Computed values

1. W2NbCN2 [Pm]: LAK (remark: doubtful: it includes the strain energy of another functional's geometry) E$_{form}$ -0.38 eV/atom
2. Zr$_2$FeCo$_3$ [R$\bar{3}$m, rhombohedral]: DFT (PBE) cell volume per atom 13.9 Å3/atom
3. MgNiTe$_4$ [P2$_1$/c, monoclinic]: rSCAN (remark: doubtful: it includes the strain energy of another functional's geometry) E$_{form}$ -0.34 eV/atom
4. SnGeSiS$_6$ [Cc, monoclinic], (001) biaxial strain, ε = -2%: DFT (PBE) cell volume per atom 25.1 Å3/atom